thortveitite-type scandium pyrogermanate (C2/m, no. 12), silver-on-germanium substitution, 1 in 6 | r²SCAN | substitution energy: 7.6 eV
trigonal Cu4GaPd7 (P-3m1, no. 164), platinum-on-palladium substitution (next to 6 Cu and 8 Pd), 1 in 21 | HSE (remark: doubtful: it includes the strain energy of another functional's geometry) | substitution energy: 0.1 eV
In7P5As2 (I-4m2), Zn substituting for In (site 2 of 4), 1 in 14 | PET-MAD-S 1.6+D3(BJ) (machine-learned potential) | substitution energy: 0.5 eV
A15 IrMo3, zinc-on-iridium substitution, 1 in 8 | vdW-DF (remark: doubtful: it includes the strain energy of another functional's geometry) | substitution energy: 0.4 eV
cubic FeMnSi2 (Fm-3m, no. 225), nickel-on-manganese substitution, 1 in 8 | r²SCAN+rVV10 | substitution energy: -0.8 eV
CuNb2O6 (P-1), Ag substituting for Cu, 1 in 4 | GGA-PBEsol (remark: not the ground state) | substitution energy: 0.8 eV
tetragonal Ag2Al9Ti (P4/mmm, no. 123), zinc-on-silver substitution, 1 in 8 | GGA-PBEsol | substitution energy: -0.1 eV
monoclinic Ag3O8PdSc3 (C2/m, no. 12), mercury-on-silver substitution (site 2 of 2), 1 in 6 | r²SCAN+D3(BJ) | substitution energy: 0.3 eV
davemaoite (calcium metasilicate) (Pm-3m, no. 221), cobalt-on-calcium substitution, 1 in 7 | HSE (remark: doubtful: the cell's symmetry or starting geometry may have kept it from a lower structure) | substitution energy: 5.3 eV
MgAu4Zn2Al (R-3m), Pb substituting for Al, 1 in 4 | r²SCAN | substitution energy: 1.6 eV
monoclinic Ag5Pt7 (P2/m, no. 10), zinc-on-silver substitution (next to 5 Ag and 7 Pt), 1 in 10 | r²SCAN | substitution energy: -1.0 eV
monoclinic Y2O3 (C2/m), Ba substituting for Y (site 2 of 3), 1 in 12 | r²SCAN | substitution energy: 5.5 eV
Mo5RuAgAl (Pmm2), Sn substituting for Al, 1 in 4 | GGA-PBEsol | substitution energy: 1.1 eV
BaCaZn2Ga2 (P-3m1), Al substituting for Ga, 1 in 8 | BEEF-vdW (remark: doubtful: it includes the strain energy of another functional's geometry) | substitution energy: 0.4 eV
monoclinic CdIn2S2Se2 (C2, no. 5), lead-on-indium substitution (site 1 of 2), 1 in 10 | LDA (remark: doubtful: it includes the strain energy of another functional's geometry) | substitution energy: 1.5 eV
Sr2RuCo3Ge4 (C222), Ir substituting for Co (site 2 of 3), 1 in 9 | r²SCAN | substitution energy: -1.0 eV